Formula; System; Functional; Remark; Result
fivefold-coordinated site on GaF3(01-12); reaction Ga(NH2)* + F* + NH3(g) → Ga(NH2)2* + HF(g) at a top Ga atom (originally bonded to 5 F), 2.01 nm² cell; RPBE//r²SCAN+rVV10; "not checked against measurements; a state may be metastable"; reaction energy of the ligand's uptake 0.30 eV
interstitial H in the subsurface region of the N-terminated ε-TaN (10-11) surface; 1.2 H atoms/nm², most stable site up to 2.15 Å deep; rev-vdW-DF2; -; "height of H above the clean surface's top atoms -1.40 Å; distance from H to the nearest Ta 1.91 Å; distance from H to the nearest N 2.24 Å; Bader charge of H -0.51 e"